Relaxed structures from a DFT study of Si on Se's site in Ge4SeS3 (P-1)

They can include metastable forms and reference structures, such as a clean host or a free molecule. Learned potentials proposed many of the starting structures, and made any amorphous part.

A periodic cell (Ge32S24Se7Si, charge -2), relaxed in r2SCAN+rVV10 with forces of up to 0.18 eV/Å left:
64
Lattice="2.3529 -11.3034 -0.0003 -11.5463 -0.0593 -0.0006 -3.515 2.8268 -10.6645" pbc="T T T"
Ge -4.572 -4.565 -9.455
Ge -6.822 -7.459 -9.378
Ge -10.279 -4.639 -9.375
Ge -8.048 -1.773 -9.444
Ge -2.229 -1.777 -9.381
Ge -5.707 1.038 -9.372
Ge -1.018 -7.456 -9.288
Ge -11.482 1.016 -9.332
S -3.427 -7.842 -9.141
S -12.667 -5.077 -9.138
S -10.413 -2.209 -9.077
S -8.112 0.646 -9.076
S -9.185 -7.876 -9.032
S -6.933 -5.035 -9.043
S -4.61 -2.168 -9.035
S -13.854 0.562 -9.015
S -3.94 -5.062 -7.067
S -9.794 -4.995 -7.008
S -10.95 0.612 -6.983
S -5.23 0.655 -7.003
Se -6.303 -7.813 -6.895
Si -0.539 -7.81 -6.901
Se -7.523 -2.153 -6.938
Se -1.718 -2.185 -6.895
Ge -3.771 -7.445 -6.812
Ge -1.58 -4.73 -6.81
Ge -9.683 -7.424 -6.655
Ge -7.444 -4.673 -6.679
Ge -10.779 -1.803 -6.691
Ge -5.031 -1.711 -6.671
Ge -8.56 0.972 -6.693
Ge -2.841 1.06 -6.642
Ge -1.62 -6.968 -4.841
Ge -9.934 -9.534 -3.996
Ge -4.119 -9.504 -3.978
Ge -7.672 -6.727 -3.98
Ge -11.123 -3.887 -3.924
Ge -5.277 -3.888 -3.926
Ge -8.905 -1.086 -3.916
Ge -3.121 -1.116 -3.94
S -1.743 -9.272 -3.774
Se -10.865 -6.389 -3.798
S -7.564 -9.139 -3.658
Se -5.138 -6.385 -3.684
Se -12.156 -0.754 -3.701
Se -6.397 -0.736 -3.718
S -8.744 -3.476 -3.643
S -2.935 -3.52 -3.598
S -4.59 -9.169 -1.603
S 1.106 -9.11 -1.647
S -8.124 -6.309 -1.581
S -5.82 -3.504 -1.564
S -0.01 -3.51 -1.557
S -3.517 -0.636 -1.558
S -2.287 -6.318 -1.532
S -9.286 -0.651 -1.547
Ge -1.292 -9.477 -1.411
Ge -7.006 -9.53 -1.289
Ge 1.017 -6.694 -1.303
Ge -8.217 -3.908 -1.285
Ge -4.585 -6.739 -1.19
Ge -2.404 -3.985 -1.228
Ge -5.872 -1.079 -1.22
Ge -0.108 -1.055 -1.176

A periodic cell (Ge32S24Se7Si, charge +2), relaxed in r2SCAN+rVV10:
64
Lattice="2.3529 -11.3034 -0.0003 -11.5463 -0.0593 -0.0006 -3.515 2.8268 -10.6645" pbc="T T T"
Ge -12.636 -7.106 -10.153
Ge -10.341 -4.525 -9.46
Ge -6.698 -7.415 -9.433
Ge -4.577 -4.628 -9.356
Ge -8.009 -1.779 -9.407
Ge -11.436 1.08 -9.405
Ge -2.33 -1.596 -9.331
S -9.063 -7.834 -9.212
S -12.755 -4.878 -9.223
S -6.961 -5.022 -9.099
S -4.645 -2.186 -9.052
S -10.395 -2.137 -9.1
Ge -5.527 0.84 -9.141
S -7.974 0.636 -9.027
S -13.87 1.001 -9.028
S -2.705 -8.039 -8.526
Si -0.648 -8.559 -7.707
S -9.947 -5.076 -7.124
Ge -9.947 -7.472 -7.003
S -4.056 -4.964 -6.988
S -10.932 0.657 -7.036
Se -6.33 -7.807 -6.939
Se -7.57 -2.241 -6.911
Se -1.777 -2.103 -6.898
Ge -1.653 -4.665 -6.806
S -5.28 0.435 -6.769
Ge -7.55 -4.761 -6.726
Ge -10.786 -1.746 -6.731
Ge -8.556 0.962 -6.683
Ge -5.057 -1.967 -6.61
Ge -3.999 -7.233 -6.194
Ge -3.188 1.128 -5.857
Ge -9.871 -9.574 -4.012
Ge -4.227 -9.565 -3.996
Ge -7.736 -6.771 -4.007
Ge -11.06 -3.852 -3.974
Ge -5.263 -3.857 -3.953
Ge -8.82 -1.141 -4.021
Ge -1.939 -6.604 -3.909
Ge -3.058 -1.144 -3.905
S -1.809 -9.089 -3.773
Se -10.959 -6.402 -3.794
Se -12.104 -0.764 -3.762
S -7.525 -9.187 -3.701
Se -5.193 -6.391 -3.736
S -8.683 -3.531 -3.699
Se -6.325 -0.751 -3.695
S -2.869 -3.576 -3.636
S -4.533 -9.206 -1.624
S 1.099 -9.085 -1.571
S -8.098 -6.334 -1.645
S -5.747 -3.531 -1.595
S 0.023 -3.469 -1.58
S -9.23 -0.694 -1.638
S -2.26 -6.342 -1.529
S -3.438 -0.634 -1.527
Ge -6.937 -9.604 -1.382
Ge -1.317 -9.558 -1.349
Ge -10.48 -6.665 -1.297
Ge -8.162 -3.905 -1.335
Ge -2.377 -3.894 -1.275
Ge -11.59 -1.116 -1.289
Ge -4.628 -6.796 -1.178
Ge -5.818 -1.129 -1.196

A periodic cell (Ge32S24Se7Si, charge -1, atomic moments summing to 0.5 μB), relaxed in r2SCAN+rVV10:
64
Lattice="2.3529 -11.3034 -0.0003 -11.5463 -0.0593 -0.0006 -3.515 2.8268 -10.6645" pbc="T T T"
Ge -1.052 -7.419 -9.413
Ge -10.251 -4.613 -9.401
Ge -8.02 -1.791 -9.435
Ge -5.698 0.987 -9.383
Ge -6.853 -7.483 -9.335
Ge -4.474 -4.652 -9.341
Ge -13.74 -1.789 -9.341
Ge -11.515 1.064 -9.302
S -3.437 -7.884 -9.2
S -12.657 -5.037 -9.215
S -10.391 -2.195 -9.094
S -4.571 -2.237 -9.05
S -8.095 0.619 -9.093
S -9.229 -7.844 -8.963
S -6.865 -5.054 -9.04
S -13.876 0.615 -8.959
Si -0.674 -7.7 -7.01
S -3.846 -5.126 -7.01
S -9.786 -4.955 -7.022
S -10.937 0.623 -6.983
S -5.251 0.626 -7.015
Se -6.242 -7.823 -6.893
Ge -1.462 -4.847 -6.857
Se -7.509 -2.16 -6.935
Se -1.7 -2.208 -6.893
Ge -3.586 -7.509 -6.85
Ge -7.423 -4.679 -6.692
Ge -10.777 -1.785 -6.704
Ge -5.013 -1.75 -6.697
Ge -8.555 0.979 -6.706
Ge -9.805 -7.35 -6.579
Ge -2.914 1.162 -6.587
Ge -9.941 -9.535 -4.041
Ge -4.183 -9.527 -3.989
Ge -7.707 -6.756 -3.996
Ge -1.928 -6.737 -4.002
Ge -11.103 -3.855 -3.959
Ge -5.284 -3.885 -3.962
Ge -8.872 -1.113 -3.967
Ge -3.085 -1.108 -4.016
Se -10.958 -6.393 -3.766
S -7.58 -9.152 -3.664
S -1.799 -9.143 -3.702
Se -5.166 -6.404 -3.749
S -8.727 -3.507 -3.658
S -2.918 -3.521 -3.653
Se -12.137 -0.749 -3.748
Se -6.365 -0.743 -3.735
S 1.103 -9.126 -1.665
S -4.635 -9.176 -1.618
S -8.1 -6.339 -1.594
S -2.288 -6.331 -1.609
S -5.788 -3.533 -1.602
S -0.015 -3.482 -1.587
S -9.282 -0.665 -1.585
S -3.488 -0.663 -1.615
Ge -7.044 -9.563 -1.294
Ge -1.267 -9.546 -1.338
Ge -10.478 -6.782 -1.263
Ge -4.672 -6.763 -1.267
Ge -8.188 -3.925 -1.289
Ge -2.396 -3.91 -1.302
Ge -11.648 -1.092 -1.231
Ge -5.846 -1.108 -1.229

A periodic cell (Ge32S24Se7Si, charge +1, atomic moments summing to 0.6 μB), relaxed in r2SCAN+rVV10 with forces of up to 0.12 eV/Å left:
64
Lattice="2.3529 -11.3034 -0.0003 -11.5463 -0.0593 -0.0006 -3.515 2.8268 -10.6645" pbc="T T T"
Ge -1.174 -7.35 -9.538
Ge -13.716 -1.999 -9.407
Ge -7.971 -1.757 -9.434
Ge -11.409 0.893 -9.415
Ge -5.634 1.074 -9.353
Ge -7.048 -7.39 -9.314
Ge -10.258 -4.678 -9.32
Ge -4.578 -4.607 -9.345
S -12.727 -5.053 -9.192
S -13.741 0.375 -9.153
S -10.352 -2.257 -9.096
S -4.573 -2.198 -9.084
S -8.024 0.664 -9.077
S -9.523 -8.048 -8.973
S -3.457 -7.81 -9.027
S -6.989 -4.987 -9.016
Si -11.326 -8.035 -7.587
S -4.032 -4.99 -6.998
S -10.91 0.569 -7.044
S -4.999 0.723 -7.042
Se -6.421 -7.789 -6.895
S -9.764 -4.872 -6.869
Se -1.696 -2.259 -6.913
Se -7.447 -2.075 -6.937
Ge -1.623 -4.779 -6.792
Ge -2.56 0.986 -6.84
Ge -3.903 -7.377 -6.661
Ge -10.728 -1.835 -6.706
Ge -4.92 -1.675 -6.719
Ge -8.547 0.974 -6.716
Ge -7.375 -4.577 -6.63
Ge -9.948 -6.999 -5.853
Ge -9.912 -9.563 -4.009
Ge -4.18 -9.528 -3.98
Ge -7.671 -6.816 -3.959
Ge -5.313 -3.851 -3.975
Ge -11.112 -3.778 -3.964
Ge -8.836 -1.125 -3.993
Ge -3.088 -1.069 -4.019
Ge -2.088 -6.697 -3.925
Se -12.112 -0.759 -3.789
Se -6.333 -0.739 -3.768
S -7.558 -9.191 -3.661
S -1.819 -9.089 -3.702
Se -5.158 -6.398 -3.747
Se -11.087 -6.328 -3.707
S -8.724 -3.527 -3.662
S -2.944 -3.481 -3.672
S 1.106 -9.16 -1.652
S -4.649 -9.189 -1.589
S -8.074 -6.391 -1.601
S -2.351 -6.297 -1.557
S -5.79 -3.533 -1.608
S -0.03 -3.484 -1.606
S -9.252 -0.708 -1.62
S -3.471 -0.64 -1.636
Ge -1.293 -9.541 -1.352
Ge -7.028 -9.621 -1.285
Ge -8.177 -3.942 -1.306
Ge -2.435 -3.849 -1.306
Ge -11.626 -1.115 -1.272
Ge -5.844 -1.103 -1.271
Ge -4.725 -6.768 -1.227
Ge -10.382 -6.86 -1.109

A periodic cell (Ge32S24Se7Si, charge +4), relaxed in r2SCAN+rVV10:
64
Lattice="2.3529 -11.3034 -0.0003 -11.5463 -0.0593 -0.0006 -3.515 2.8268 -10.6645" pbc="T T T"
Ge -12.718 -7.283 -10.185
Ge -7.022 -7.42 -9.866
Ge -5.745 0.93 -9.503
Ge -10.301 -4.654 -9.355
Ge -4.519 -4.559 -9.45
Ge -8.049 -1.787 -9.377
Ge -11.514 0.959 -9.356
Ge -2.243 -1.689 -9.331
S -6.933 -4.988 -9.21
S -9.309 -7.913 -9.106
S -3.349 -7.916 -9.092
S -12.674 -5.003 -9.12
S -8.115 0.606 -9.108
S -10.376 -2.25 -9.041
S -4.611 -2.147 -9.011
S -13.909 0.69 -8.991
Si -2.525 -8.273 -7.107
Se -6.534 -7.79 -7.116
S -9.707 -5.142 -6.988
S -4.083 -4.866 -6.974
S -10.934 0.576 -6.988
Se -1.724 -2.174 -6.851
Se -7.484 -2.147 -6.901
S -5.193 0.816 -6.945
Ge -9.315 -7.479 -6.736
Ge -7.397 -4.652 -6.711
Ge -1.608 -4.721 -6.732
Ge -10.758 -1.829 -6.662
Ge -8.589 0.969 -6.698
Ge -2.828 1.402 -6.729
Ge -4.994 -1.932 -6.626
Ge -4.461 -6.982 -6.099
Ge -9.792 -9.606 -3.973
Ge -7.695 -6.811 -3.984
Ge -11.012 -3.922 -3.981
Ge -5.215 -3.798 -4.005
Ge -8.785 -1.139 -3.989
Ge -4.047 -9.55 -3.85
Ge -2.984 -1.096 -3.946
Ge -1.85 -6.741 -3.784
Se -5.115 -6.389 -3.794
S -7.442 -9.198 -3.673
Se -10.885 -6.462 -3.705
S -8.643 -3.539 -3.698
S -2.859 -3.502 -3.669
Se -12.016 -0.804 -3.748
Se -6.259 -0.741 -3.743
S -1.683 -9.142 -3.607
S -7.959 -6.342 -1.644
S -5.707 -3.576 -1.642
S 0.059 -3.492 -1.589
S -9.157 -0.737 -1.601
S -4.541 -9.231 -1.469
S 1.195 -9.129 -1.521
S -3.39 -0.696 -1.545
S -2.151 -6.277 -1.435
Ge -6.939 -9.64 -1.338
Ge -1.226 -9.616 -1.291
Ge -8.108 -3.918 -1.345
Ge -2.33 -3.845 -1.307
Ge -11.508 -1.167 -1.306
Ge -5.768 -1.189 -1.267
Ge -10.325 -6.677 -1.22
Ge -4.406 -6.809 -0.662

A periodic cell (Ge32S24Se7Si, charge +3, atomic moments summing to 0.6 μB), relaxed in r2SCAN+rVV10 with forces of up to 0.11 eV/Å left:
64
Lattice="2.3529 -11.3034 -0.0003 -11.5463 -0.0593 -0.0006 -3.515 2.8268 -10.6645" pbc="T T T"
Ge -12.729 -7.249 -10.158
Ge -7.011 -7.378 -9.73
Ge -4.571 -4.579 -9.423
Ge -13.732 -1.843 -9.383
Ge -7.972 -1.78 -9.368
Ge -11.43 0.949 -9.425
Ge -5.643 0.944 -9.415
Ge -10.285 -4.678 -9.326
S -9.34 -7.921 -9.176
S -6.992 -4.939 -9.196
S -12.682 -5.035 -9.088
S -13.814 0.596 -9.11
S -8.031 0.632 -9.077
S -3.245 -7.914 -8.983
S -10.323 -2.267 -9.029
S -4.583 -2.156 -9.05
Se -6.628 -7.745 -7.056
Si -2.198 -8.281 -7.043
S -9.732 -5.169 -6.986
S -10.899 0.561 -7.033
S -4.104 -4.851 -6.938
Se -1.698 -2.157 -6.883
Se -7.434 -2.142 -6.894
S -5.064 0.812 -6.937
Ge -9.351 -7.551 -6.803
Ge -2.633 1.262 -6.831
Ge -7.406 -4.667 -6.718
Ge -1.661 -4.709 -6.683
Ge -4.906 -2.027 -6.655
Ge -10.727 -1.835 -6.673
Ge -8.574 1.033 -6.711
Ge -4.384 -7.053 -5.981
Ge -9.816 -9.602 -3.989
Ge -11.046 -3.919 -3.992
Ge -5.266 -3.801 -3.959
Ge -8.807 -1.122 -4.004
Ge -3.008 -1.102 -3.963
Ge -4.082 -9.516 -3.879
Ge -7.741 -6.772 -3.948
Ge -1.908 -6.726 -3.812
Se -12.038 -0.802 -3.752
Se -6.288 -0.706 -3.752
S -7.469 -9.183 -3.683
Se -10.948 -6.46 -3.731
Se -5.227 -6.327 -3.661
S -8.667 -3.531 -3.703
S -1.712 -9.134 -3.638
S -2.884 -3.508 -3.649
S -8.063 -6.328 -1.612
S -5.759 -3.508 -1.616
S 0.04 -3.502 -1.606
S -9.179 -0.723 -1.62
S -3.414 -0.673 -1.573
S -4.544 -9.208 -1.489
S 1.175 -9.127 -1.536
S -2.204 -6.303 -1.449
Ge -6.947 -9.62 -1.35
Ge -1.237 -9.594 -1.306
Ge -8.163 -3.896 -1.346
Ge -2.359 -3.855 -1.29
Ge -11.536 -1.17 -1.298
Ge -5.797 -1.115 -1.26
Ge -10.431 -6.699 -1.237
Ge -4.502 -6.813 -0.828

A periodic cell (Ge32S24Se7Si, charge +4), relaxed in r2SCAN+rVV10 with forces of up to 0.15 eV/Å left:
64
Lattice="2.3529 -11.3034 -0.0003 -11.5463 -0.0593 -0.0006 -3.515 2.8268 -10.6645" pbc="T T T"
Ge -1.336 -7.245 -9.928
Ge -6.968 -7.344 -9.512
Ge -8.04 -1.773 -9.467
Ge -2.326 -1.748 -9.457
Ge -10.307 -4.682 -9.374
Ge -4.631 -4.553 -9.414
Ge -11.416 0.969 -9.369
Ge -5.66 1.062 -9.389
S -3.505 -7.816 -9.09
S -12.759 -5.006 -9.12
S -7.018 -4.943 -9.114
S -10.425 -2.269 -9.116
S -4.698 -2.132 -9.135
S -13.829 0.626 -9.102
S -8.045 0.662 -9.105
S -9.363 -7.913 -9.034
Se -6.467 -7.776 -7.005
S -9.774 -5.132 -6.96
S -4.113 -4.928 -7.032
Se -7.579 -2.115 -6.964
Se -1.808 -2.02 -6.954
S -10.881 0.565 -7.024
S -5.057 0.648 -6.991
Ge -1.757 -4.607 -6.752
Ge -10.767 -1.826 -6.768
Ge -2.737 0.706 -6.772
Ge -8.527 0.986 -6.761
Ge -9.341 -7.415 -6.735
Ge -3.954 -7.291 -6.706
Ge -7.378 -4.623 -6.708
Ge -5.063 -1.802 -6.732
Si 0.275 -8.454 -5.255
Ge -4.117 -9.576 -4.177
Ge -11.003 -3.895 -4.133
Ge -8.821 -1.16 -4.066
Ge -5.365 -3.833 -4.025
Ge -3.176 -1.063 -3.976
Ge -7.77 -6.704 -3.943
Ge -2.096 -6.554 -3.897
S -1.658 -9.01 -3.788
Se -5.252 -6.38 -3.799
Se -12.149 -0.797 -3.795
Se -6.31 -0.75 -3.82
Ge -9.758 -9.72 -3.705
S -7.566 -9.16 -3.705
Se -11.068 -6.476 -3.703
S -8.667 -3.569 -3.729
S -2.971 -3.451 -3.725
S -4.582 -9.187 -1.751
S 0.004 -3.531 -1.71
S -9.186 -0.755 -1.663
S -8.095 -6.324 -1.583
S -2.4 -6.253 -1.575
S -5.798 -3.508 -1.64
S -3.502 -0.625 -1.619
S 1.138 -9.135 -1.506
Ge -2.43 -3.812 -1.355
Ge -6.903 -9.667 -1.336
Ge -1.328 -9.554 -1.332
Ge -4.771 -6.759 -1.294
Ge -8.181 -3.872 -1.331
Ge -11.536 -1.224 -1.293
Ge -5.891 -1.097 -1.291
Ge -10.408 -6.707 -1.097

A periodic cell (Ge32S24Se7Si, charge +4), relaxed in r2SCAN+rVV10:
64
Lattice="2.3529 -11.3034 -0.0003 -11.5463 -0.0593 -0.0006 -3.515 2.8268 -10.6645" pbc="T T T"
Ge -12.713 -7.241 -10.156
Ge -7.009 -7.384 -9.866
Ge -4.54 -4.527 -9.485
Ge -5.731 0.959 -9.508
Ge -8.03 -1.777 -9.363
Ge -10.271 -4.662 -9.317
Ge -2.235 -1.668 -9.327
Ge -11.48 0.977 -9.347
S -6.947 -4.951 -9.215
S -9.287 -7.902 -9.088
S -3.344 -7.881 -9.074
S -12.652 -5.004 -9.098
S -8.095 0.622 -9.107
S -10.356 -2.258 -9.022
S -4.615 -2.117 -9.015
S -13.879 0.712 -8.993
Si -2.5 -8.239 -7.094
Se -6.502 -7.771 -7.116
S -9.692 -5.149 -6.965
S -4.069 -4.846 -6.972
S -10.903 0.579 -6.984
Se -7.458 -2.128 -6.892
S -5.184 0.855 -6.947
Se -1.704 -2.139 -6.85
Ge -9.248 -7.491 -6.708
Ge -1.61 -4.683 -6.703
Ge -7.386 -4.633 -6.702
Ge -8.556 0.984 -6.702
Ge -2.813 1.437 -6.733
Ge -4.96 -1.947 -6.628
Ge -10.74 -1.826 -6.648
Ge -4.432 -6.954 -6.069
Ge -9.786 -9.599 -3.976
Ge -7.701 -6.796 -3.981
Ge -11.014 -3.91 -3.986
Ge -5.224 -3.775 -3.994
Ge -8.783 -1.126 -3.984
Ge -2.968 -1.076 -3.95
Ge -4.053 -9.524 -3.85
Ge -1.857 -6.713 -3.784
Se -5.119 -6.364 -3.781
S -7.438 -9.186 -3.677
Se -10.894 -6.455 -3.719
S -8.639 -3.532 -3.696
S -2.857 -3.484 -3.658
Se -12.003 -0.792 -3.747
Se -6.258 -0.708 -3.744
S -1.69 -9.117 -3.613
S -7.966 -6.327 -1.649
S -5.712 -3.554 -1.638
S 0.067 -3.485 -1.59
S -9.155 -0.716 -1.598
S -3.394 -0.671 -1.553
S -4.546 -9.212 -1.463
S 1.211 -9.115 -1.51
S -2.157 -6.264 -1.429
Ge -6.946 -9.619 -1.333
Ge -1.209 -9.586 -1.296
Ge -8.121 -3.898 -1.343
Ge -2.324 -3.823 -1.296
Ge -11.509 -1.157 -1.295
Ge -5.769 -1.159 -1.272
Ge -10.339 -6.677 -1.236
Ge -4.419 -6.799 -0.675

A periodic cell (Ge32S24Se7Si, charge +3, atomic moments summing to 0.6 μB), relaxed in r2SCAN+rVV10 with forces of up to 0.12 eV/Å left:
64
Lattice="2.3529 -11.3034 -0.0003 -11.5463 -0.0593 -0.0006 -3.515 2.8268 -10.6645" pbc="T T T"
Ge -1.378 -7.26 -10.002
Ge -11.655 1.08 -9.967
Ge -2.254 -1.868 -9.467
Ge -6.912 -7.389 -9.424
Ge -4.583 -4.561 -9.373
Ge -8.023 -1.753 -9.413
Ge -5.732 1.104 -9.406
Ge -10.331 -4.647 -9.344
S -13.919 0.473 -9.271
S -9.435 -7.89 -9.089
S -3.573 -7.779 -9.141
S -12.749 -5.026 -9.147
S -6.972 -4.971 -9.094
S -10.403 -2.207 -9.059
S -4.627 -2.145 -9.106
S -8.115 0.664 -9.078
Si -10.14 -8.723 -7.186
S -11.049 0.842 -7.111
S -5.101 0.79 -7.062
S -4.07 -4.945 -7.015
Se -6.397 -7.738 -6.941
S -9.753 -4.919 -6.866
Se -1.748 -2.19 -6.929
Se -7.48 -2.084 -6.929
Ge -2.689 0.777 -6.887
Ge -3.874 -7.334 -6.733
Ge -1.679 -4.741 -6.743
Ge -7.315 -4.582 -6.702
Ge -10.843 -1.751 -6.718
Ge -4.986 -1.647 -6.731
Ge -8.613 1.066 -6.738
Ge -9.489 -6.888 -5.659
Ge -4.14 -9.563 -3.992
Ge -11.049 -3.854 -4.006
Ge -5.259 -3.883 -4.026
Ge -8.759 -1.209 -4.012
Ge -3.075 -1.077 -4.011
Ge -9.849 -9.603 -3.872
Ge -2.057 -6.731 -3.942
Ge -7.519 -6.818 -3.816
Se -5.03 -6.436 -3.765
Se -12.08 -0.775 -3.77
Se -6.283 -0.783 -3.773
S -1.786 -9.117 -3.703
Se -11.016 -6.41 -3.71
S -8.657 -3.606 -3.669
S -2.906 -3.482 -3.704
S -7.492 -9.212 -3.632
S -4.592 -9.227 -1.585
S -2.274 -6.307 -1.573
S -5.738 -3.577 -1.638
S -0.007 -3.515 -1.648
S -9.219 -0.752 -1.573
S -3.456 -0.65 -1.623
S 1.138 -9.148 -1.5
S -8.029 -6.39 -1.501
Ge -6.951 -9.611 -1.296
Ge -1.348 -9.557 -1.332
Ge -8.102 -3.952 -1.34
Ge -2.418 -3.872 -1.327
Ge -11.623 -1.201 -1.286
Ge -5.796 -1.159 -1.292
Ge -4.631 -6.782 -1.196
Ge -10.374 -6.755 -1.088

A periodic cell (Ge32S24Se7Si, charge +3, atomic moments summing to 0.6 μB), relaxed in r2SCAN+rVV10 with forces of up to 0.16 eV/Å left:
64
Lattice="2.3529 -11.3034 -0.0003 -11.5463 -0.0593 -0.0006 -3.515 2.8268 -10.6645" pbc="T T T"
Ge -1.282 -7.32 -10.123
Ge -6.866 -7.38 -9.484
Ge -8.011 -1.778 -9.487
Ge -10.269 -4.643 -9.418
Ge -4.618 -4.527 -9.415
Ge -2.319 -1.686 -9.41
Ge -5.612 1.014 -9.413
S -12.733 -5.007 -9.272
Ge -11.396 0.991 -9.334
S -3.439 -7.847 -9.238
S -6.981 -4.965 -9.098
S -10.397 -2.232 -9.13
S -4.681 -2.096 -9.106
S -8.006 0.641 -9.143
S -13.818 0.664 -9.066
S -9.241 -7.897 -8.99
S -4.064 -4.965 -7.081
Se -6.21 -7.813 -7.012
S -9.816 -5.052 -6.995
Se -7.548 -2.109 -6.975
Se -1.755 -2.09 -6.962
S -10.833 0.6 -7.011
S -5.069 0.714 -6.991
Ge -3.71 -7.351 -6.865
Ge -1.715 -4.652 -6.871
Ge -10.741 -1.807 -6.774
Ge -8.43 0.961 -6.781
Ge -9.155 -7.293 -6.699
Ge -7.409 -4.618 -6.708
Ge -5.043 -1.736 -6.711
Ge -2.735 0.803 -6.676
Si -11.046 -8.297 -5.448
Ge -11.023 -3.946 -4.194
Ge -4.177 -9.532 -4.061
Ge -8.822 -1.172 -4.085
Ge -5.375 -3.825 -4.034
Ge -3.197 -1.038 -4.012
Ge -7.781 -6.692 -3.916
Ge -2.123 -6.635 -3.91
Ge -9.763 -9.654 -3.779
Se -5.262 -6.366 -3.8
S -2.987 -3.43 -3.753
Se -12.166 -0.752 -3.847
Se -6.331 -0.736 -3.801
S -7.549 -9.141 -3.716
S -1.83 -9.054 -3.69
Se -11.099 -6.526 -3.726
S -8.684 -3.585 -3.74
S -0.02 -3.52 -1.766
S -4.645 -9.169 -1.663
S -9.211 -0.743 -1.685
S -3.512 -0.614 -1.65
S 1.126 -9.139 -1.559
S -2.413 -6.227 -1.581
S -5.797 -3.504 -1.647
S -8.046 -6.3 -1.534
Ge -2.446 -3.794 -1.397
Ge -11.55 -1.216 -1.372
Ge -6.955 -9.642 -1.348
Ge -1.375 -9.537 -1.328
Ge -4.785 -6.711 -1.286
Ge -8.183 -3.857 -1.332
Ge -5.879 -1.095 -1.287
Ge -10.289 -6.737 -0.828

A periodic cell (Ge32S24Se7Si, charge +2), relaxed in r2SCAN+rVV10:
64
Lattice="2.3529 -11.3034 -0.0003 -11.5463 -0.0593 -0.0006 -3.515 2.8268 -10.6645" pbc="T T T"
Ge -1.396 -7.504 -10.081
Ge -5.775 1.04 -9.456
Ge -6.982 -7.363 -9.36
Ge -4.499 -4.528 -9.374
Ge -2.228 -1.909 -9.397
Ge -8.022 -1.815 -9.422
Ge -11.489 0.985 -9.436
S -13.833 0.441 -9.268
S -3.595 -7.837 -9.21
Ge -10.076 -4.761 -9.165
S -10.385 -2.33 -9.057
S -4.628 -2.125 -9.118
S -8.128 0.609 -9.123
S -9.556 -7.932 -9.037
S -6.878 -4.979 -9.041
S -12.323 -5.729 -8.496
Si -11.385 -7.62 -7.711
S -10.947 0.605 -7.067
S -5.133 0.792 -7.113
S -4.044 -4.937 -6.999
Ge -2.789 1.279 -7.045
Se -6.348 -7.78 -6.939
Se -7.459 -2.091 -6.926
Se -1.759 -2.053 -6.902
Ge -3.826 -7.351 -6.799
S -9.546 -4.935 -6.796
Ge -8.575 0.972 -6.759
Ge -10.769 -1.787 -6.713
Ge -4.967 -1.617 -6.747
Ge -7.185 -4.588 -6.601
Ge -1.856 -4.463 -6.117
Ge -9.743 -7.163 -5.951
Ge -3.093 -1.003 -4.057
Ge -9.849 -9.57 -4.002
Ge -4.171 -9.529 -3.992
Ge -11.003 -3.859 -4.041
Ge -5.341 -3.881 -4.004
Ge -8.814 -1.159 -4.035
Ge -7.629 -6.775 -3.883
Ge -2.029 -6.73 -3.918
Se -11.003 -6.404 -3.79
S -2.939 -3.444 -3.766
Se -12.102 -0.774 -3.811
Se -6.324 -0.74 -3.784
S -7.518 -9.188 -3.67
S -1.797 -9.099 -3.706
Se -5.096 -6.408 -3.747
S -8.651 -3.567 -3.67
S 0.015 -3.546 -1.674
S -9.239 -0.744 -1.661
S -3.472 -0.648 -1.67
S -4.63 -9.191 -1.602
S 1.122 -9.13 -1.593
S -2.289 -6.302 -1.564
S -5.758 -3.546 -1.626
S -8.053 -6.421 -1.498
Ge -11.584 -1.211 -1.358
Ge -7 -9.637 -1.32
Ge -1.317 -9.563 -1.341
Ge -10.419 -6.76 -1.262
Ge -8.136 -3.958 -1.291
Ge -2.374 -3.88 -1.344
Ge -5.848 -1.12 -1.284
Ge -4.69 -6.757 -1.238

A periodic cell (Ge32S24Se7Si), relaxed in r2SCAN+rVV10:
64
Lattice="2.3529 -11.3034 -0.0003 -11.5463 -0.0593 -0.0006 -3.515 2.8268 -10.6645" pbc="T T T"
Ge -1.107 -7.398 -9.572
Ge -8.005 -1.811 -9.458
Ge -10.238 -4.633 -9.431
Ge -4.513 -4.633 -9.389
Ge -5.685 0.952 -9.423
S -3.443 -7.882 -9.267
Ge -6.864 -7.477 -9.348
S -12.685 -5.063 -9.286
Ge -13.728 -1.828 -9.333
Ge -11.473 1.019 -9.275
S -10.38 -2.222 -9.111
S -8.069 0.601 -9.105
S -6.896 -5.064 -9.04
S -4.565 -2.228 -9.049
S -9.234 -7.891 -8.92
S -13.829 0.571 -8.928
Si -0.597 -7.766 -7.198
S -3.868 -5.129 -7.05
S -9.82 -4.956 -7.036
Ge -1.492 -4.899 -6.954
Se -7.508 -2.179 -6.951
S -10.887 0.576 -6.968
S -5.25 0.631 -7.045
Se -6.168 -7.851 -6.901
Ge -3.591 -7.496 -6.946
Se -1.659 -2.307 -6.87
Ge -7.448 -4.691 -6.679
Ge -10.721 -1.848 -6.705
Ge -5.023 -1.75 -6.689
Ge -8.498 0.929 -6.708
Ge -2.92 1.117 -6.582
Ge -9.788 -7.334 -6.546
Ge -9.933 -9.557 -4.057
Ge -4.193 -9.543 -3.999
Ge -7.706 -6.773 -3.974
Ge -11.092 -3.865 -3.955
Ge -5.269 -3.906 -3.959
Ge -8.849 -1.144 -3.982
Ge -3.076 -1.139 -4.012
Ge -1.986 -6.702 -3.925
Se -10.982 -6.409 -3.792
Se -12.122 -0.775 -3.776
Se -6.345 -0.758 -3.755
S -7.579 -9.174 -3.663
S -1.816 -9.123 -3.733
Se -5.161 -6.427 -3.746
S -8.714 -3.538 -3.662
S -2.902 -3.547 -3.647
S 1.084 -9.144 -1.693
S -4.645 -9.203 -1.623
S -8.102 -6.369 -1.59
S -2.294 -6.345 -1.56
S -5.778 -3.555 -1.605
S 0 -3.495 -1.58
S -9.261 -0.704 -1.604
S -3.48 -0.681 -1.626
Ge -1.284 -9.566 -1.374
Ge -7.039 -9.61 -1.313
Ge -10.487 -6.8 -1.299
Ge -4.693 -6.787 -1.258
Ge -8.179 -3.944 -1.293
Ge -2.389 -3.908 -1.295
Ge -11.629 -1.115 -1.279
Ge -5.843 -1.128 -1.249
